Computed values

Q: What does PET-OMAD-S+D3(BJ) (machine-learned potential) give for Cd2AsCl [P3m1]?
A: The second-order elastic constant C44 is 5.61 GPa and the Hill-averaged Poisson ratio is 0.383.

Q: What does LAK give for WMn [Cmmm]?
A: The computed band gap is 0.00 eV.